Calculated properties

- In-Ga-O in the amorphous phase (In:Ga at. ratio 2:1), O atom (bonded to 2 In and 2 Ga; to 1 In and 2 Ga without the defect; 2.71 Å from the defect) at interstitial H (charge -1; as H on metal; nearest metals In at 1.8 Å, In at 1.8 Å, Ga at 3.0 Å, Ga at 3.1 Å and In at 3.3 Å): r²SCAN (remark: such values missed their lab check; a learned potential made the glass; usually not the lowest form at this charge) electric quadrupole coupling constant C_Q of the O-17 nucleus -4.68 MHz, electric field gradient asymmetry parameter 0.45
- pristine (010) facet of β-phase Ga2O3, Cl atom (bonded to Mo, and to Ga of the surface; one of 2 alike) of intact adsorbed MoO2Cl2, coverage 0.73 per nm²: r2SCAN ΔSCF on r2SCAN+rVV10 geometries (remark: its lab check passed, but had no case like this; the surface is metastable, as it has a lower form; at best metastable, as a reacted form is lower) EB(Cl 2p3/2) (adsorbate-free surface E_vac = 0, calibrated to one experimental line) 204.62 eV
- elementary step CH3CH2I* → CH2CH2I* + H* on the Ru(0001) surface precovered by 3.1 Me-amd nm⁻², 1.59 nm² cell, Me-amd: N,N'-dimethylacetamidinate: harmonic transition-state theory on rev-vdW-DF2 (remark: this method missed its lab check on clean surfaces' barriers; only an estimate, as no saddle converged; may be too fast, as any rise to the separated fragments isn't counted; a reactant or product has no intact minimum; further bonds break past the saddle) log10 k_fwd (s⁻¹) at 200 °C 6.0, log10 k_fwd (s⁻¹) at 300 °C 7.1, log10 k_fwd (s⁻¹) at 400 °C 7.9
- vacant O site near the interface of orthorhombic-phase HfO2(100) on amorphous SiO2, 0.4 Å into the orthorhombic HfO2 from interface 2, at a site bonded to 2 Hf: HSE06 (remark: one site in one model; this method missed its lab check) E(0/-2) − EV, with EV of amorphous SiO2 5.72 eV, EC − Et (0/-2, a-SiO2) 1.76 eV
- amorphous 4:1:1 indium-gallium-zinc oxide, O atom (bonded to 3 In; 3.16 Å from the defect) at an O vacancy holding one H (charge +1; as H on metal; the missing O was bonded to 4 In; nearest metals In at 2.1 Å, In at 2.2 Å, In at 2.3 Å, In at 2.8 Å and In at 3.8 Å): LAK on r2SCAN geometries (remark: such values missed their lab check; a learned potential made the glass) electric quadrupole coupling constant C_Q of the O-17 nucleus 4.77 MHz
- Al adlayer on the Rh(100) surface, 1.16 nm² cell: rev-vdW-DF2 (remark: not checked against measurements) adlayer formation energy per adsorbate at 12.0/nm², with bulk Al as the reference state -1.51 eV, adlayer formation energy per adsorbate at 13.8/nm², with bulk Al as the reference state -1.39 eV
- monoclinic zirconium oxide, Pb replacing Zr, net spin 1 μB at charge -1 and 0 μB at charge -2: DD-r2SCAN (remark: one charge is never the lowest (negative U); the host also self-traps holes; such barriers missed their lab check, and real ones can be far lower) Eb,p (classical, CC diagram, q = -2 before capture) 1.60 eV, non-radiative hole-capture barrier by Marcus theory, starting from charge state -2 1.19 eV
- monoclinic HfO2 (space group P21/c), Ca on Hf's site next to interstitial Cu, in its lowest form at each charge: DD-r2SCAN (remark: not checked against measurements) Ω_rel for q = -1 with EF at the valence-band maximum 14.4 Å^3, charge-state -1 relaxation volume, Fermi level pinned to the conduction band edge 13.2 Å^3, slope of defect formation energy vs. (001) biaxial tensile strain, charge state -1, Fermi level at VBM -263 meV/%, rate of change of formation energy with axial tensile strain, stress applied along [100] only, charge -1, electron chemical potential at the valence band maximum -128 meV/%
- W_Hf paired with an adjacent V_S in unsupported monolayer 1T-HfS2: rev-vdW-DF2 (remark: depends on the cell's size; not checked against measurements) binding energy of the complex for neutral defects (positive = bound) 0.62 eV
- HCOOH* dissociation to CHOH* and O* on Ir(211) with 1.6 preadsorbed methylcyclopentadienyl groups per nm², 1.82 nm² cell: rev-vdW-DF2 (remark: this method missed its lab check on clean surfaces' barriers; any barrier to entering the layer is left out) transition-state energy referenced to the vapor-phase reactant -0.53 eV
- amorphous 5:1:3 indium-gallium-zinc oxide, O atom (bonded to 3 In and 1 Zn; 3.34 Å from the defect) at an O vacancy holding one H (charge -1; as H on metal; the missing O was bonded to 3 In and 1 Zn; nearest metals In at 2.0 Å, In at 2.0 Å, Zn at 2.3 Å, In at 2.5 Å and In at 3.7 Å): r²SCAN (remark: not checked against measurements; a learned potential made the glass; it may ionize in a larger cell; metals trap two of the electrons, and in HSE06 such forms are almost never as stable as charge +1; without the cell's charged background, about 0.2 eV higher per unit of positive charge; with the core hole its sign may differ) initial-state contribution to the O 1s binding energy shift from the average over O atoms in the defect-free film 0.02 eV, initial-state O 1s core-level binding energy shift relative to the same atom in the defect-free structure -0.17 eV
- rutile germanium oxide, Ag replacing Ge, charge 0, spin 1/2, about D2h symmetry, nucleus: Ag with 6 O at 1.96 to 2.05 Å, part of the defect and with the most spin: r2SCAN on HSE06 geometries (remark: transition-metal guests' couplings missed their lab check; the orbital term is left out, and may be large) silver-107 anisotropic hyperfine interaction parameter b (with A∥ = a + 2b) -26.8 MHz
- hydroxylated α-cristobalite SiO2(101) (single silanols, 4.9 OH/nm²), C atom (in C7H9O3Ru; bonded to 3 H and C) of the adsorbed product of the step O-Ru(EtCp)* + O3 → O-Ru(EtCpO3)* (earlier: Ru(EtCp)(dmpd) binds at O-H and loses dmpd as Hdmpd; dmpd = 2,4-dimethylpentadienyl), coverage 0.61 per nm²: r2SCAN on r2SCAN+rVV10 geometries (remark: the product may have lower forms) C Bader charge (ground state) 0.06 e, Bader charge of C with the core hole (hole charge included) -1.11 e, Bader electrons gained by the adsorbate upon core-hole creation (overestimates the charge transfer) 0.07
- crystalline Au(PCl3)Cl, molecular crystal, space group P21/c, 4 formula units per primitive cell: rev-vdW-DF2 mean bond length ⟨d(Au–Cl)⟩ 2.303 Å, mean bond length ⟨d(Au–P)⟩ 2.228 Å, shortest nonbonded Cl...Cl distance between molecules 3.23 Å, shortest intermolecular chlorine–phosphorus contact distance 4.00 Å, shortest nonbonded Au...Au distance between molecules 3.05 Å
- near-interface V_Al, Si3N4 on the polar faces of Al0.25Ga0.75N, 5.8 Å into the Al0.25Ga0.75N from interface 1, the metal face, (0001), of Al0.25Ga0.75N against Si3N4, at a site bonded to 4 N: HSE06 (remark: one site in one model; the defect moves or rebonds away from this site; this method missed its lab check; includes rebonding) offset ΔQ of the potential energy minima in the configuration coordinate diagram, +3/0 11.0 amu^½ Å
- the reaction MoF6* → MoF5* + F* on Si-terminated tetragonal MoSi2(112) precovered with 7.3 F per nm², 1.24 nm² cell: rev-vdW-DF2 (remark: this method missed its lab check on clean surfaces' barriers; the surface itself rearranges; the layer rearranges into a higher form than its reference, and a lower one may exist; may include a further rebuilding of the surface; the saddle is mainly another motion than the bond's breaking; the clean surface's value is doubtful) transition-state destabilization relative to the clean surface, both energies referenced to the gas (positive = less stable) 1.63 eV